| Formula | Symmetry | System | Method | Remark | Result |
|---|---|---|---|---|---|
| a-In–Ga–Zn–O with cation ratio In:Ga:Zn = 1:3:6 | - | Ga atom (bonded to 4 O; 2.78 Å from the defect) at an O vacancy (charge +2; the missing O was bonded to 1 Ga and 2 Zn; nearest metals Zn at 1.9 Å, Ga at 2.4 Å, Zn at 2.5 Å, Ga at 2.8 Å and Zn at 3.6 Å) | LAK on r2SCAN geometries | such values missed their lab check; a learned potential made the glass | ⁷¹Ga NMR quadrupolar coupling parameter C_Q 10.7 MHz |
| low-density amorphous InGaZnO₄ (5.24 g/cm³) | - | O atom (bonded to 1 In, 1 Ga and 1 Zn; 2.72 Å from the defect) at an O vacancy holding one H (charge +1; as H on metal; the missing O was bonded to 1 In and 2 Zn; nearest metals Zn at 1.8 Å, In at 2.2 Å, Zn at 2.9 Å, Ga at 3.1 Å and Ga at 3.2 Å) | HSE06 on r2SCAN geometries | such values missed their lab check; a learned potential made the glass | ¹⁷O quadrupolar coupling constant C_Q 3.32 MHz |
| gaseous Pt(CH2)(CH3)2Cp | - | - | ωB97M-V//ωB97X-D3(BJ) | - | spin multiplicity of the ground state 2 |
| interstitial H in amorphous In-Ga-Zn-O with an In:Ga:Zn atomic ratio of 3:1:2 | - | - | HSE06 (relaxed in HSE06) | a learned potential made the glass; not checked against measurements; the RPA puts such levels lower in energy | sample-to-sample spread (1σ) in the +1/-1 transition level, with each charge at its most stable site and only the hydride form at charge -1 0.08 eV |
| an isolated pair of neutral Ar and Sn atoms | - | lowest electronic state found, relative to the separate atoms | scalar-relativistic MP2 | not checked against measurements | interatomic potential energy U(r) at r = 0.6 Å 962.2 eV; interatomic potential energy U(r) at r = 0.7 Å 569.8 eV; interatomic potential energy U(r) at r = 0.8 Å 349.0 eV; interatomic potential energy U(r) at r = 0.9 Å 224.7 eV; interatomic potential energy U(r) at r = 1 Å 150.7 eV; interatomic potential energy U(r) at r = 1.1 Å 103.5 eV |
| gas-phase reaction SiCl3(CH2CH2CH3) + SiH(OSiH3)3 → SiHCl2(CH2CH2CH3) + SiCl(OSiH3)3 | - | second reactant: a molecular model of a hydride; surface modeled: silica | transition-state theory with Eckart tunneling on PW6B95-D3(BJ)//ωB97X-D3(BJ) | not checked against measurements | log10 k_HPL at 100 °C (k in cm³/molecule/s) -38.8; log10 k_HPL at 200 °C (k in cm³/molecule/s) -34.1; log10 k_HPL at 300 °C (k in cm³/molecule/s) -31.0; log10 k_HPL at 400 °C (k in cm³/molecule/s) -28.7 |
| w-Ga₀.₇₅Sc₀.₂₅N:La with La at 12.5% of cation sites | - | fully relaxed Ga₃₀Sc₁₂La₆N₄₈ supercell, one special quasi-random structure | DFT-PBEsol | not checked against measurements | longitudinal acoustic velocity along c (open circuit) 6.31 km/s |
| reaction Rh(C2H4)2(Cp)* → Rh(cyclo[CCHCHCHCH])(C2H4)2* + H* on Rh(111) precovered with 1.9 (Cp) per nm² | - | surface cell area 1.57 nm² | harmonic transition-state theory on rev-vdW-DF2 | this method missed its lab check on clean surfaces' barriers; any barrier to entering the layer is left out; may be too fast, as any rise to the separated fragments isn't counted | log10 of the reactive sticking coefficient at 300 °C, neglecting site blocking by the layer 0.0 |
| NaAu2 | Fd-3m | r2SCAN structure | r2SCAN + Boltzmann transport with a constant mean free path | this method missed its lab check; the bands' parts of the mean Hall coefficient nearly cancel, so unequal scattering could change even its sign | ordinary Hall effect (OHE) coefficient at 295 K (weak field, negative for electrons) -1.59 ×10⁻¹⁰ m³/C |
| gas-phase dissociation BCl(NMe3)⁺ → B(NMe3) + Cl⁺ | - | - | ωB97M-V//ωB97X-D3(BJ) | not checked against measurements | energy of dissociation at 0 K 11.87 eV |
| 4H-silicon carbide | - | Tiᵢ defect, overall spin moment 3 μB when the defect charge is +1, 2 μB when it is 0 | DD-r2SCAN | the spin is unsure; such values missed their lab check | emission linewidth at 0 K for hole capture by the 0 charge state 0.36 eV |
| amorphous Al₂O₃ surface with an OH density of 7.2 nm⁻² | - | reaction O-[C3H9Si]* + GaMe3 → O-GaMe2* + [C3H9Si]Me (GaMe3 = trimethylgallium) at a full inhibitor layer of (dimethylamino)trimethylsilane (bound by SiMe3(NMe2) + H* → SiC3H9* + C2H7N; 2.7 per nm²), less one molecule per cell,, 1.11 nm² supercell | rev-vdW-DF2//r2SCAN+rVV10 | not checked against measurements; an unconfirmed saddle; one patch of a glass that a learned potential made; the slab has a lower form | TS energy relative to separated reactants 1.13 eV; surface reaction barrier starting from the adsorbed state 2.19 eV |
| HfO₂ in the polar orthorhombic Pca2_1 phase | - | εxx = εyy = -1% referred to the polar phase's (011) plane, this phase's own lowest-energy orientation | DFT-PBEsol | not checked against measurements | energy referenced to the polar Pca21 film 0.0 meV per formula unit |
| scission of surface-bound Ir(CH₂CHCH₂)₂ into surface-bound Ir(CH₂CHCH₂) and CH₂CHCH₂ on Ir(111) | - | - | optB88-vdW//rev-vdW-DF2 | the same calculation in rev-vdW-DF2 missed its lab check; the saddle is mainly another motion than the bond's breaking | activation energy from the adsorbed reactant 0.60 eV |
| splitting of chemisorbed SiCl₂I₂ into adsorbed SiClI₂ and a chlorine adatom on Si-terminated C54-type TiSi₂(111) | - | - | harmonic transition-state theory on RPBE//rev-vdW-DF2 | - | lg(k_rev/s⁻¹) at 300 °C, site-normalised, unit coverages -1.1; log10 of the reactive sticking probability at 300 °C -16.2 |
| reaction W((CH3)3CN)2(N(CH3)2)2* + H* → W((CH3)3CN)2(N(CH3)2)* + HN(CH3)2* on W(110) | - | - | r2SCAN+rVV10//rev-vdW-DF2 | this method puts whole depositions too far uphill | ΔE_rxn (species adsorbed separately) -0.24 eV |